decomposition of surface-bound CH3NC(CH3)O to surface-bound CH3C(O)NCH2 and hydrogen adatom on Ni(111) by harmonic transition-state theory on rev-vdW-DF2 (remark: this method missed its lab check on barriers) -> log₁₀ of the forward rate constant kf (s⁻¹) at 200 °C 6.6, log₁₀ of the forward rate constant kf (s⁻¹) at 300 °C 7.6, log₁₀ of the forward rate constant kf (s⁻¹) at 400 °C 8.3, log10 of the site-normalized backward rate constant in s⁻¹ at unit coverages, 300 °C 7.0
reaction H2* → 2 H* on Ru(0001) precovered with 1.3 dmbd per nm², 1.59 nm² cell, dmbd: 2,3-dimethylbutadiene by harmonic transition-state theory on optB88-vdW//rev-vdW-DF2 (remark: the same calculation in rev-vdW-DF2 missed its lab check on clean surfaces' barriers) -> log₁₀ of the forward rate constant kf (s⁻¹) at 200 °C 12.7, log₁₀ of the forward rate constant kf (s⁻¹) at 300 °C 12.8, log₁₀ of the forward rate constant kf (s⁻¹) at 400 °C 12.9, log10 of the site-normalized backward rate constant in s⁻¹ at unit coverages, 300 °C 8.7, log10 γ (reaction probability per gas-phase collision with the surface, no blocking by the layer, 300 °C) 0.0
surface step H2* + Br* → HBr* + H* over N/Ti-terminated TiN(100) by harmonic transition-state theory on optB88-vdW//rev-vdW-DF2 (remark: the same calculation in rev-vdW-DF2 missed its lab check on barriers; freeing the products takes more than this barrier; a reactant or product has no intact minimum) -> log10 of the forward reaction rate per site in s⁻¹ at unit coverages and 200 °C -7.3, log10 of the forward reaction rate per site in s⁻¹ at unit coverages and 300 °C -3.9, log10 of the forward reaction rate per site in s⁻¹ at unit coverages and 400 °C -1.5
the reaction CHC(O)CHC(C)O* + O* → CC(O)CHC(C)O* + OH* on Rh(211) by harmonic transition-state theory on RPBE//rev-vdW-DF2 -> log10 of the forward reaction rate per site in s⁻¹ at unit coverages and 200 °C -1.3, log10 of the forward reaction rate per site in s⁻¹ at unit coverages and 300 °C 1.1, log10 of the forward reaction rate per site in s⁻¹ at unit coverages and 400 °C 2.9, log10 of the site-normalized backward rate constant in s⁻¹ at unit coverages, 300 °C -5.5
the reaction HCOOH* → COOH* + H* on Mo(110) precovered with 1.7 PhEt per nm², 1.75 nm² cell, PhEt: ethylbenzene by harmonic transition-state theory on RPBE//rev-vdW-DF2 (remark: the barrier may be too high, as the path starts above the reactants' lowest state; the search may have missed a lower arrangement of the layer) -> log₁₀ of the forward rate constant kf (s⁻¹) at 200 °C 12.4, log₁₀ of the forward rate constant kf (s⁻¹) at 300 °C 12.6, log₁₀ of the forward rate constant kf (s⁻¹) at 400 °C 12.8, log10 of the site-normalized backward rate constant in s⁻¹ at unit coverages, 300 °C 5.3
reaction (Cp)* → CHCHCHCHCH* on Ni/Si-terminated NiSi(111) by harmonic transition-state theory on optB88-vdW//rev-vdW-DF2 (remark: the same calculation in rev-vdW-DF2 missed its lab check on barriers) -> log₁₀ of the forward rate constant kf (s⁻¹) at 200 °C -3.7, log₁₀ of the forward rate constant kf (s⁻¹) at 300 °C -0.7, log₁₀ of the forward rate constant kf (s⁻¹) at 400 °C 1.4, log10(k_rev/s⁻¹) at 300 °C 2.3
reaction Mo((CH3)3CN)(N(CH3)2)* → Mo((CH3)3CN)* + N(CH3)2* on Si-terminated hexagonal MoSi2(10-11) by harmonic transition-state theory on rev-vdW-DF2 (remark: this method missed its lab check on barriers; the surface itself rearranges; no saddle, and the path may rise further) -> log₁₀ of the forward rate constant kf (s⁻¹) at 200 °C 7.0, log₁₀ of the forward rate constant kf (s⁻¹) at 300 °C 8.3, log₁₀ of the forward rate constant kf (s⁻¹) at 400 °C 9.2, log10 of the site-normalized backward rate constant in s⁻¹ at unit coverages, 300 °C 3.7
formation of SiI* and Me-amd* from SiIN(C(CH3)(NCH3))(CH3)* on the Si-terminated (011) facet of RhSi in the MnP structure (indexed with b < a < c), Me-amd: N,N'-dimethylacetamidinate by harmonic transition-state theory on optB88-vdW//rev-vdW-DF2 (remark: the same calculation in rev-vdW-DF2 missed its lab check on barriers) -> log₁₀ of the forward rate constant kf (s⁻¹) at 200 °C 6.6, log₁₀ of the forward rate constant kf (s⁻¹) at 300 °C 7.7, log₁₀ of the forward rate constant kf (s⁻¹) at 400 °C 8.5
the reaction CH3NH* → CH3* + NH* on Al-terminated Al3Ta(110) by harmonic transition-state theory on r2SCAN+rVV10//rev-vdW-DF2 (remark: the same calculation in rev-vdW-DF2 missed its lab check on barriers; the program warned about an electronic state) -> log₁₀ of the forward rate constant kf (s⁻¹) at 200 °C -6.3, log₁₀ of the forward rate constant kf (s⁻¹) at 300 °C -2.7, log₁₀ of the forward rate constant kf (s⁻¹) at 400 °C -0.1, log10 of the site-normalized backward rate constant in s⁻¹ at unit coverages, 300 °C -6.9
the reaction Si2H6* + I* → SiH3SiH2* + HI* on Si-terminated NbSi2(10-12) by harmonic transition-state theory on r2SCAN+rVV10//rev-vdW-DF2 (remark: the same calculation in rev-vdW-DF2 missed its lab check on barriers; only an estimate, as no saddle converged) -> log10 of the forward reaction rate per site in s⁻¹ at unit coverages and 200 °C -1.8, log10 of the forward reaction rate per site in s⁻¹ at unit coverages and 300 °C 0.8, log10 of the forward reaction rate per site in s⁻¹ at unit coverages and 400 °C 2.7, log10 of the site-normalized backward rate constant in s⁻¹ at unit coverages, 300 °C 7.4
reaction Al(C2H5)3Cl* + ScCp2* → Sc(C2H5)Cp2* + Al(C2H5)2Cl* on Al/Sc-terminated Al3Sc(111) by harmonic transition-state theory on optB88-vdW//rev-vdW-DF2 (remark: the same calculation in rev-vdW-DF2 missed its lab check on barriers; close to its periodic image, so may depend on the cell's size; only an estimate, as no saddle converged) -> log10 of the forward reaction rate per site in s⁻¹ at unit coverages and 200 °C 3.4, log10 of the forward reaction rate per site in s⁻¹ at unit coverages and 300 °C 4.6, log10 of the forward reaction rate per site in s⁻¹ at unit coverages and 400 °C 5.4, log10 of the site-normalized backward rate constant in s⁻¹ at unit coverages, 300 °C 3.7
decomposition of chemisorbed or physisorbed AlHCl2 to surface-bound AlCl2 and H on Al/Ni-terminated NiAl(110) by harmonic transition-state theory on optB88-vdW//rev-vdW-DF2 (remark: the same calculation in rev-vdW-DF2 missed its lab check on barriers) -> log₁₀ of the forward rate constant kf (s⁻¹) at 200 °C 12.8, log₁₀ of the forward rate constant kf (s⁻¹) at 300 °C 12.9, log₁₀ of the forward rate constant kf (s⁻¹) at 400 °C 12.9, log10 of the site-normalized backward rate constant in s⁻¹ at unit coverages, 300 °C 11.7, log10 of the probability of reaction per surface impingement from the gas at 300 °C 0.0
loss of one Br atom from adsorbed SiBrCl2 to the surface, forming SiCl2* and Br*, on Si-terminated TaSi2(10-12) by harmonic transition-state theory on r2SCAN+rVV10//rev-vdW-DF2 (remark: the same calculation in rev-vdW-DF2 missed its lab check on barriers) -> log₁₀ of the forward rate constant kf (s⁻¹) at 200 °C 10.8, log₁₀ of the forward rate constant kf (s⁻¹) at 300 °C 11.1, log₁₀ of the forward rate constant kf (s⁻¹) at 400 °C 11.4, log10 of the site-normalized backward rate constant in s⁻¹ at unit coverages, 300 °C 7.4
the reaction SiCl3I* → SiCl2I* + Cl* on Ru/Si-terminated CsCl-type RuSi(110) by harmonic transition-state theory on rev-vdW-DF2 (remark: this method missed its lab check on barriers; only an estimate, as no saddle converged) -> log₁₀ of the forward rate constant kf (s⁻¹) at 200 °C 11.6, log₁₀ of the forward rate constant kf (s⁻¹) at 300 °C 11.9, log₁₀ of the forward rate constant kf (s⁻¹) at 400 °C 12.0, log10 of the site-normalized backward rate constant in s⁻¹ at unit coverages, 300 °C 1.1, log10 of the probability of reaction per surface impingement from the gas at 300 °C 0.0
the reaction CH2C* → CH2* + C* on Al-terminated RuAl(100) by harmonic transition-state theory on RPBE//rev-vdW-DF2 -> log₁₀ of the forward rate constant kf (s⁻¹) at 200 °C -3.6, log₁₀ of the forward rate constant kf (s⁻¹) at 300 °C -0.7, log₁₀ of the forward rate constant kf (s⁻¹) at 400 °C 1.4, log10 of the site-normalized backward rate constant in s⁻¹ at unit coverages, 300 °C 1.9
the reaction Al(N(CH3)2)3* + TiF4* → Al(N(CH3)2)3F* + TiF3* on Al-terminated Al3Ti(110) by harmonic transition-state theory on rev-vdW-DF2 (remark: this method missed its lab check on barriers; only an estimate, as no saddle converged) -> log10 of the forward reaction rate per site in s⁻¹ at unit coverages and 200 °C -1.1, log10 of the forward reaction rate per site in s⁻¹ at unit coverages and 300 °C 1.5, log10 of the forward reaction rate per site in s⁻¹ at unit coverages and 400 °C 3.3, log10 of the site-normalized backward rate constant in s⁻¹ at unit coverages, 300 °C 9.4